Computed values

Q: What does PET-OMat-S (machine-learned potential) give for orthorhombic Tl2KBr3 [Immm]?
A: The incompressibility is 15 GPa.

Task: estimate the PET-OMAD-S+D3(BJ) (machine-learned potential) result for orthorhombic ZnSrBaP2 [Cmc21].
Answer: volume per atom 24.8 Å^3/atom

Q: What does r²SCAN+D3(BJ) give for the Se_O defect in trigonal Ti6O [P-31c] (site fraction 1/6)?
A: The substitutional energy is 5.50 eV.

Q: What does DFT-r2SCAN give for Nb3NiSe6 [P6322] (remark: not the ground state)?
A: The electronic DOS in a window of about ±0.4 eV centered on the Fermi energy is 0.473 states/eV per atom, the degree of spin polarisation around EF is 5.06 % and the highest spin magnetic moment among all atomic sites is 1.134 μ_B.

Q: What does DFT-r2SCAN give for the (10-10) surface of Y3PBi2 [P-3m1] (14.6 Å film)?
A: The calculated bandgap is 0.00 eV.

Q: What does DFT-PBEsol give for the (11-20) surface of Co2PdNi4 [R3m] (3.8 Å film)?
A: The mean nearest-neighbour distance is 2.336 Å, the film thickness (nucleus to nucleus) is 2.804 Å and the shortest interatomic distance is 2.202 Å.

Q: What does DFT-HSE06 give for the Va_N⁰ defect (site 4 of 8) in monoclinic Al6GaScN8 [Pm] (simulation box of 32 atoms)?
A: The calculated widest gap in the density of states around EF is 2.630 eV and the calculated occupied-unoccupied gap is 0.000 eV.

Task: estimate the DFT-HSE06 result for Hf substituting for Ti (next to 1 Ti, 12 V and 3 Zr) in ZrTi3V8 [P3m1] (1 in 9).
Answer: substitutional energy -0.10 eV

Task: estimate the DFT-HSE06 result for the Sc_Ni defect in tetragonal Ni2B [I4/mcm] (site fraction 1/16).
Answer: electronic DOS in a window of about ±0.4 eV centered on the Fermi energy 0.332 states/eV per atom

Q: What does DFT-r2SCAN give for the Va_In⁰ defect (site 1 of 2) in monoclinic In2TlCsI4 [P2/m] (simulation box of 32 atoms)?
A: The highest spin magnetic moment among all atomic sites is 0.085 μ_B.

Task: estimate the DSH result for Sc substituting for Zn in wurtzite ZnTe [P63mc] (1 in 18) (remark: doubtful).
Answer: M_tot per cell 1 μ_B

Task: estimate the MACE-MPA-0 (machine-learned potential) result for a neutral O vacancy (4-fold site) in SrPtO3 [Cmcm] (30-atom cell, from the pure elements).
Answer: defect formation enthalpy ΔHf 2.74 eV

Task: estimate the MACE-MPA-0 (machine-learned potential) result for orthorhombic Ni5Pt2Pd [Cmmm].
Answer: volume per atom 12.8 Å^3/atom

Q: What does PBE0 give for the Pb_Ga defect (site 2 of 2) in trigonal AlGaB2N4 [P3m1] (dopant: Pb, 12.5%) (remark: doubtful)?
A: The calculated widest gap in the density of states around EF is 1.904 eV.

Q: What does DFT-HSE06 give for a thin (110)-oriented layer of Mo3W2 (thickness ≈ 9 Å, Nb substituted for the outermost Mo)?
A: The electron work function is 4.73 eV.

Q: What does DFT-r2SCAN give for a neutral Ag vacancy (site 1 of 2) in AgH2SO5 [P-1] (36-atom cell, from the pure elements)?
A: The defect formation enthalpy ΔHf is 1.63 eV.

Task: estimate the DFT-PBEsol result for a neutral P vacancy (site 1 of 4) in Al8P5Sb3 [Amm2] (32-atom cell) (remark: doubtful).
Answer: M_tot per cell 0.329 μ_B and highest spin magnetic moment among all atomic sites 0.040 μ_B

Q: What does HSEsol+SOC give for the (100) surface of Sn2HgBi2 [P4/mbm] (8.6 Å film) (remark: doubtful)?
A: The electronic DOS in a window of about ±0.2 eV centered on the Fermi energy is 0.420 states/eV per atom.

Q: What does DFT-HSE06 give for the In_Sb⁰ defect (next to 3 Ga and 1 In) in monoclinic Ga7InP6Sb2 [Pm] (simulation box of 32 atoms)?
A: The calculated occupied-unoccupied gap is 0.000 eV.

Task: estimate the DFT-r2SCAN result for the Pd_Si⁰ defect (6-fold site) in rhombohedral AuPd2Si4 [R-3m] (28-atom supercell, referenced to the pure elements).
Answer: defect formation enthalpy ΔHf -0.26 eV

Task: estimate the DFT-HSE06 result for a neutral Zn interstitial in ZnCr2Te4 [Fd-3m] (28-atom cell, from the pure elements) (remark: doubtful: it includes the strain energy of another functional's geometry).
Answer: defect formation enthalpy ΔHf 1.25 eV

Q: What does MACE-MPA-0 (machine-learned potential) give for the Fe_Cu defect (site 2 of 3) in orthorhombic AlCu4Ca2Ge3 [C222] (site fraction 1/12)?
A: The substitutional energy is 0.13 eV.

Task: estimate the DFT-PBEsol result for the O_i⁰ defect in tetragonal SnNi14Mn [P4/mmm] (simulation box of 32 atoms).
Answer: largest displacement of a host atom 0.268 Å

Q: What does DFT (LDA) give for orthorhombic Al2CuNi3 [Cmmm]?
A: The electronic DOS in a window of about ±0.2 eV centered on the Fermi energy is 0.450 states/eV per atom.

Task: estimate the optB88-vdW result for the (001) surface of KTlCdSnTe4 [I222] (12.7 Å film).
Answer: VBM depth below vacuum 5.54 eV

Task: estimate the DFT-HSE06 result for the monoclinic Rh2BaSi2 (010) surface [P21/c] (13.3-Å-thick slab) (remark: doubtful: it includes the strain energy of another functional's geometry).
Answer: surface energy 1.29 J/m^2

Q: What does PET-OMat-S (machine-learned potential) give for Mg2SeTe [I-42d]?
A: The incompressibility is 40 GPa.

Task: estimate the AM05 result for the Rh_Co defect (site 2 of 2) in trigonal Co2CaP2 [P3221] (site fraction 1/12) (remark: doubtful: it includes the strain energy of another functional's geometry).
Answer: substitutional energy -0.20 eV

Q: What does SevenNet-0 (machine-learned potential) give for the tetragonal Ti4NO (110) surface [I41md] (12.3-Å-thick slab) (remark: doubtful: the cells may differ in a second way, such as a distortion that only some of them made, so their differences needn't come from the stated change)?
A: The surface energy is 1.82 J/m^2.

Q: What does SevenNet-0 (machine-learned potential) give for the Va_Sn⁰ defect (site 2 of 3) in rhombohedral Sn3Si13 [R3m] (silicon-rich, 48 atoms/cell)?
A: The defect formation enthalpy ΔHf is 1.91 eV.

Task: estimate the MS-B86bl result for a sheet of Nb5Se2 [I4/mmm] (2 layers).
Answer: electron work function 3.92 eV

Task: estimate the DFT-HSE06 result for the Tl_In defect in tetragonal InNb [I4/mmm] (site fraction 1/12) (remark: doubtful: the cells may differ in a second way, such as a distortion that only some of them made, so their differences needn't come from the stated change).
Answer: substitutional energy 0.37 eV